First-principles data

AlN, Ge-vacancy pair (Ge_Al–V_N), charge -3, spin 1/2, about Cs symmetry, nucleus: N with 3 Al at 1.79 to 1.81 Å, 2.72 Å from the atom with the most spin, mean of 2 alike by DD-PBE0 on HSE06 geometries -> isotropic ¹⁴N hyperfine coupling a 23.1 MHz, axial ¹⁴N hyperfine coupling b (A∥ = a + 2b) 4.62 MHz, quadrupole coupling eQVzz/h of ¹⁴N 0.29 MHz, net spin on the atom (in its Voronoi cell) 0.094 electrons
β-N4Si3 (P63/m), Al-Ti pair (Al_Si–Ti_Si), charge 0, spin 1/2, about C1 symmetry, nucleus: N with 2 Si at 1.77 Å and 1 Al at 1.90 Å, with the most spin by PBEsol on HSE06 geometries -> isotropic ¹⁴N hyperfine coupling a 11.4 MHz, axial ¹⁴N hyperfine coupling b (A∥ = a + 2b) 21.2 MHz, quadrupole coupling eQVzz/h of ¹⁴N 1.74 MHz, net spin on the atom (in its Voronoi cell) 0.434 electrons
4H-SiC (P63mc), Cl on C's site next to interstitial N, 4H polytype, charge -1, spin 1/2, on the hexagonal site of C, about Cs symmetry, nucleus: N with 3 Si at 1.77 to 1.85 Å, part of the defect, 4.09 Å from the atom with the most spin by DD-PBE0 on HSE06 geometries -> isotropic ¹⁴N hyperfine coupling a 1.16 MHz, axial ¹⁴N hyperfine coupling b (A∥ = a + 2b) 0.30 MHz, quadrupole coupling eQVzz/h of ¹⁴N -2.08 MHz, net spin on the atom (in its Voronoi cell) 0.005 electrons
HfO2 (Pca21), N-N pair (N_O–N_O), charge -1, spin 1/2, on the O site with 3 Hf at a mean 2.10 Å and the O site with 4 Hf at a mean 2.18 Å, about C1 symmetry, nucleus: N with 3 Hf at 2.10 to 2.17 Å, part of the defect and with the most spin by DD-PBE0 on HSE06 geometries (remark: this charge is never the stable one; the electron may be partly the host's own) -> isotropic ¹⁴N hyperfine coupling a 18.4 MHz, axial ¹⁴N hyperfine coupling b (A∥ = a + 2b) 36.0 MHz, quadrupole coupling eQVzz/h of ¹⁴N 5.87 MHz, net spin on the atom (in its Voronoi cell) 0.806 electrons
GaN, As-H pair (As_N–H_i), charge 0, spin 1/2, about Cs symmetry, nucleus: N with 4 Ga at 1.93 to 1.95 Å, 4.75 Å from the atom with the most spin, mean of 2 alike by r2SCAN on HSE06 geometries (remark: this charge is never the stable one; in a test radical the isotropic part was over 25% off the all-electron value) -> isotropic ¹⁴N hyperfine coupling a 6.62 MHz, axial ¹⁴N hyperfine coupling b (A∥ = a + 2b) 0.45 MHz